Formula  System  Method  Remark  Electronic reaction energy ΔEr [eV]  ΔG_rxn (200 °C, each gas at 1 bar) [eV]  ΔG_rxn (300 °C, each gas at 1 bar) [eV]  ΔG_rxn (400 °C, each gas at 1 bar) [eV]
reaction Cu(hfac)(cod)(g) + 11/4 O2(g) → Cu(s) + cod(g) + 5/4 CF4(g) + 15/4 CO2(g) + HF(g)  cod: 1,5-cyclooctadiene, hfac: hexafluoroacetylacetonate  RPBE//rev-vdW-DF2  this method missed its lab check, putting depositions too far uphill  -13.30  -15.60  -16.06  -16.52
the reaction RhF6(g) + 2 Al(CH3)2Cl(g) + 3 H2(g) → RhAl(s) + Al(CH3)Cl2(g) + 3 CH3(g) + 6 HF(g)  -  optB88-vdW//rev-vdW-DF2  this method missed its lab check, putting depositions too far uphill  -3.49  -6.11  -6.68  -7.24